Crystal; Symmetry; System; Functional; Remark; Result; experimental value
ordered PbS0.75Se0.25; Cmmm; phosphorus substitutional on sulfur (site 3 of 3), site fraction 1/12; DFT-r2SCAN; -; "lattice constant a 8.473 Å; lattice constant b 24.12 Å; lattice constant c 4.247 Å; mean distance from the doped site to its 6 nearest neighbours 2.929 Å; change in volume per atom -0.813 %"; -
NaCl-type scandium monoselenide; -; -; DFT-r2SCAN; -; lattice constant a 5.469 Å; a = 5.398 Å (NaCl type, 298 K)
Ta3W3C2N4; P3m1; V substituting for W (site 2 of 3), 8.33% V; DFT-r2SCAN; -; "lattice constant a 2.917 Å; lattice constant c 17.12 Å; mean distance from the doped site to its 6 nearest neighbours 2.170 Å; change in volume per atom -0.486 %"; -
ordered Ga0.25Al0.75As0.625Sb0.375; Cm; -; DFT-r2SCAN; -; "lattice constant a 27.14 Å; lattice constant b 4.148 Å; lattice constant c 7.182 Å"; -
Nb5 Pb1 Ta3; Imm2; -; DFT-r2SCAN; doubtful: the cells may differ in a second way, such as a distortion that only some of them made, so their differences needn't come from the stated change; "lattice constant a 3.431 Å; lattice constant b 9.597 Å; lattice constant c 10.25 Å"; -
NiAs-type SnCu; P63/mmc; Ni substituting for Sn, 1 in 16; DFT-r2SCAN; -; "lattice constant a 4.092 Å; lattice constant c 5.014 Å; mean distance from the doped site to its 6 nearest neighbours 2.588 Å; change in volume per atom -2.215 %"; -
C1 Mn2 Si1 Zr1; Cmcm; titanium substitutional on manganese, site fraction 1/12; DFT-PBEsol; -; "lattice constant a 3.471 Å; lattice constant b 10.42 Å; lattice constant c 6.874 Å; mean distance from the doped site to its nearest neighbour 1.976 Å; change in volume per atom 1.582 %"; -
ordered In0.8Al0.2As0.2Sb0.8; P1; -; DFT-r2SCAN; -; "lattice constant a 4.514 Å; lattice constant b 6.373 Å; lattice constant c 11.93 Å"; -
Hf2 Ni1 Si2; C2/m; -; DFT-r2SCAN; -; "lattice constant a 9.666 Å; lattice constant b 3.854 Å; lattice constant c 9.387 Å; density 10.14 g/cm³; mean distance to the nearest neighbour 2.452 Å; β of the conventional cell 117.9 °"; -
Se8 Sn3 Zr1; P-1; bismuth substitutional on tin (site 1 of 2), site fraction 1/6; r2SCAN+rVV10; -; "lattice constant a 3.829 Å; lattice constant b 6.695 Å; lattice constant c 13.02 Å; mean distance from the doped site to its 6 nearest neighbours 2.832 Å; change in volume per atom 1.542 %"; -
4Hb-tantalum diselenide; P63/mmc; titanium substitutional on tantalum (site 2 of 2), site fraction 1/12; rVV10; doubtful: the cells may be in different spin or electronic states, so their differences needn't come from the stated change; "lattice constant a 3.521 Å; lattice constant c 25.34 Å; change in volume per atom 0.398 %"; -
Ag3 Al4 Ba2 Ga1; P-4m2; magnesium substitutional on silver (4-fold site), Mg doping level: 8.33%; DFT-r2SCAN; -; "lattice constant a 4.568 Å; lattice constant c 11.33 Å; mean distance from the doped site to its 4 nearest neighbours 2.835 Å; change in volume per atom 0.736 %"; -
Ba2 Bi5 Ga1; I4mm; -; DFT-PBEsol; -; "lattice constant a 6.924 Å; lattice constant c 10.68 Å"; -
Hf1 Pt4 Se10; P-3m1; -; r2SCAN+D3(BJ); -; "lattice constant a 3.727 Å; lattice constant c 27.39 Å"; -
TiTaNbRh; P4mm; Au substituting for Rh, 25% Au; DFT-r2SCAN; -; "lattice constant a 3.234 Å; lattice constant c 6.392 Å; mean distance from the doped site to its 8 nearest neighbours 2.827 Å; change in volume per atom 1.480 %"; -
InAs (indium arsenide); -; rhenium substitutional on indium, Re doping level: 6.25%; DFT-r2SCAN; -; "lattice constant a 6.081 Å; mean distance from the doped site to its 4 nearest neighbours 2.405 Å; change in volume per atom -1.337 %"; -
Sr2MgIr3Sb4; C222; Pd substituting for Ir (4-fold site), 1 in 9; DFT-r2SCAN; -; "lattice constant a 6.507 Å; lattice constant b 6.531 Å; lattice constant c 10.98 Å; mean distance from the doped site to its 4 nearest neighbours 2.891 Å; change in volume per atom 0.913 %"; -
HoPO4; I41/amd; -; DFT-PBEsol; -; "lattice constant a 6.903 Å; lattice constant c 5.993 Å; density 6.046 g/cm³; mean distance to the nearest neighbour 1.675 Å; shortest distance between two atoms 1.549 Å"; a = 6.882, c = 6.025 Å (tetragonal)
geikielite (MgTiO3); R-3; Pd substituting for Mg, 1 in 8; DFT-r2SCAN; -; "lattice constant a 5.071 Å; lattice constant c 13.97 Å; mean distance from the doped site to its 6 nearest neighbours 2.187 Å; change in volume per atom 1.340 %"; -
Ir3 V1; Pm-3m; manganese substitutional on vanadium, site fraction 1/8; DFT-PBEsol; -; "lattice constant a 3.793 Å; mean distance from the doped site to its 12 nearest neighbours 2.692 Å; change in volume per atom -0.069 %"; -
4H-zinc sulfide; -; antimony substitutional on zinc (site 2 of 2), Sb doping level: 25%; DFT-r2SCAN; -; "lattice constant a 3.758 Å; lattice constant c 14.02 Å; mean distance from the doped site to its 4 nearest neighbours 2.791 Å; change in volume per atom 9.579 %"; -
K2NaTiOF5; I4mm; -; DFT-HSE06; -; "lattice constant a 5.909 Å; lattice constant c 8.433 Å; density 2.933 g/cm³; mean distance to the nearest neighbour 2.123 Å; shortest distance between two atoms 1.681 Å"; -
V2MoCo; Fm-3m; Nb substituting for V, 1 in 16; DFT-PBEsol; -; "lattice constant a 5.908 Å; mean distance from the doped site to its 8 nearest neighbours 2.602 Å; change in volume per atom 1.288 %"; -
C4 Ti2 V1 W1; -; thin (11-20)-oriented layer, around 8 Å in thickness; DFT-PBEsol; -; "lattice constant a 5.218 Å; lattice constant b 10.00 Å; mean distance to the nearest neighbour 2.023 Å; height between the outermost atoms 6.197 Å"; -
CuInSiSe4; I-4; Ga substituting for Si, 1 in 5; DFT-r2SCAN; -; "lattice constant a 5.806 Å; lattice constant c 10.49 Å; mean distance from the doped site to its 4 nearest neighbours 2.412 Å; change in volume per atom 0.218 %"; -
Hg1 Mg1 Te3 Zn1; Cm; -; DFT-r2SCAN; -; "lattice constant a 14.95 Å; lattice constant b 4.504 Å; lattice constant c 6.399 Å"; -
X1-gadolinium oxyorthosilicate; -; samarium substitutional on gadolinium (9-fold site), site fraction 1/8; DFT-PBEsol; -; "lattice constant a 9.120 Å; lattice constant b 7.013 Å; lattice constant c 6.721 Å; mean distance from the doped site to its 9 nearest neighbours 2.489 Å; change in volume per atom 0.338 %"; -
Ag2 La1 Sn1; P63/mmc; -; DFT-r2SCAN; -; "lattice constant a 4.811 Å; lattice constant c 9.645 Å"; -
Cd2 S3 Se3 Zn4; Pm; chlorine substitutional on selenium (site 2 of 3), site fraction 1/6; DFT-r2SCAN; -; "lattice constant a 7.039 Å; lattice constant b 3.912 Å; lattice constant c 10.01 Å; mean distance from the doped site to its 4 nearest neighbours 2.639 Å; change in volume per atom 0.021 %"; -
FeAsO4 (ferric arsenate); P-1; cobalt substitutional on iron, site fraction 1/10; DFT-HSE06; -; "lattice constant a 5.417 Å; lattice constant b 5.500 Å; lattice constant c 6.538 Å; mean distance from the doped site to its 5 nearest neighbours 1.934 Å; change in volume per atom -0.388 %"; -
wurtz-kesterite Li2CoSnS4; -; -; DFT-r2SCAN; -; "lattice constant a 6.369 Å; lattice constant b 6.708 Å; lattice constant c 10.18 Å"; -
AgNCO; R-3; In substituting for Ag, 8.33% In; DFT-HSE06; -; "lattice constant a 16.33 Å; lattice constant c 5.835 Å; mean distance from the doped site to its 2 nearest neighbours 2.669 Å; change in volume per atom 5.406 %"; -